DFT results

With HISS, we obtain for C on O's site next to a vacancy of O in monoclinic HfO2 (P21/c) (on the O site with 3 Hf neighbours at a mean 2.08 Å and the O site with 3 Hf neighbours at a mean 2.08 Å, net spin 1 μB at charge +3 and 0 μB at charge +2, in a metastable form at charge +2) (remark: it has rearranged away from the named sites; one charge is never the lowest (negative U); the host also self-traps holes; such values missed their lab check) a vertical emission energy for recombination of a valence band hole with the defect in charge state +2 of 2.20 eV and a vertical absorption energy for exciting a valence band electron to the defect at charge +3 of 4.72 eV.